DFT results

Formula & Method & Specific GB resistivity γ [fΩ m²] \\
\hline
Mo Σ5(310) GB with C and O interstitials at sites 1 and 3, respectively, and C substituting for Mo at the small-volume site & r²SCAN (CP2K, on a learned potential's structure, mesh ang: 28, transmission mesh ang: 130) & 1.581 \\
Σ13(510) Mo grain boundary with C at interstitial site 1 and substitutional S at the tight site & LDA (SIESTA, unrelaxed, basis: double-ζ polarised) & 0.9904 \\
2-fold Ru(10-11) GB supercell with S_i at site 2 and S_Ru at the large-volume site & r²SCAN (our DFT code, on a learned potential's structure) & 0.8374 \\
(0001) twist boundary (Σ7 CSL) of Ru decorated with C in interstitial void 2 & LDA (SIESTA, unrelaxed, minimal basis) & 0.4714 \\
Cu Σ13(510) grain boundary & LDA (SIESTA, unrelaxed, basis: double-ζ polarised, transmission mesh ang: 130) & 0.1127 \\
Σ9(114) grain boundary in Ir with its roomy atom taken out and its tight atom taken out, in a 2-fold cell & LDA (SIESTA, unrelaxed, minimal basis) & 0.4319 \\
Ru (10-11) GB with interstitial O (site 1, 2× supercell) & r²SCAN (our DFT code, on a learned potential's structure) & 0.5791 \\
Σ13(510) grain boundary in Ir (second structure) with Cl at interstitial site 1 and substitutional Cl at the loose site & LDA (SIESTA, on a learned potential's structure, basis: double-ζ polarised, transmission mesh ang: 130) & 0.684 \\
a Σ3(111) grain boundary in Ir with S for its roomy atom & LDA (SIESTA, on a learned potential's structure, single-ζ) & 0.641 \\
a Σ11(113) grain boundary in Rh & r²SCAN (our DFT code, on a learned potential's structure) & 0.2037 \\
Σ27(552) grain boundary in Mo with S in hole 1 and S for its tight atom & LDA (SIESTA, on a learned potential's structure, single-ζ) & 1.090 \\
(10-14) grain boundary in Ru, second form, with its roomy atom taken out, in a 2-fold cell & r²SCAN (our DFT code, on a learned potential's structure) & 0.5889 \\
Σ13(510) grain boundary in Cu with S in hole 1 and its tight atom taken out, in a 2-fold cell & r²SCAN (CP2K, on a learned potential's structure) & 0.3253 \\
Σ27(115) grain boundary in Rh with F for its roomy atom and Cl for its tight atom & LDA (CP2K, unrelaxed, basis: double-ζ polarised) & 0.6391 \\
a Σ19(116) grain boundary in Mo with C in hole 1 and C in hole 2 & LDA (CP2K, on a learned potential's structure) & 1.114 \\
Mo Σ3(111) GB (model 2) & r²SCAN (CP2K, on a learned potential's structure) & 0.899 \\
a Σ13(510) grain boundary in W with B in hole 1 and Si for its roomy atom & r²SCAN (our DFT code, on a learned potential's structure) & 1.275 \\
N-doped Co Σ11(113) GB (interstitial site 1) & r²SCAN (our DFT code) & 0.9896 \\
Σ3(112) W GB with Si inserted in cavity 1 & r²SCAN (our DFT code, on a learned potential's structure) & 1.997 \\
F-doped Ir Σ3(111) GB (substitution at the open site, 2-fold cell) & r²SCAN (our DFT code, on a learned potential's structure) & 0.6087 \\
Co Σ5(310) grain boundary (structure 2) with H at interstitial site 1 and B at interstitial site 3 & r²SCAN (our DFT code) & 0.8951 \\
a Σ3(111) grain boundary in Rh with S in hole 1 & r²SCAN (our DFT code, on a learned potential's structure) & 0.5278 \\
Σ5(210) Cu GB with C_i at site 2 & LDA (SIESTA, unrelaxed, minimal basis) & 0.6993 \\
Σ5(210) Rh grain boundary with B at interstitial site 1 and P at the loose substitutional site & r²SCAN (CP2K, on a learned potential's structure) & 0.7409 \\